crystal & system & method & remark & gain in integrated IR intensity per cell, taken as that of one line of matching height [km/mol] \\
\hline
α-cristobalite SiO2(101) surface with 4.9 single silanol groups per nm² & gain peak (mostly the O-H stretch of hydrogen-bonded OH bonded to Si; the lower in wavenumber of 2 such) in the infrared difference spectrum (after less before, reacting groups only, field normal to the surface, 20 cm-1 line width) of the step O-H* + Mo(NMe2)4 → O-Mo(NMe2)3* + HNMe2, supercell cross-section 1.6 nm² & r2SCAN+rVV10 & not checked against measurements; the product may have lower forms & 460 \\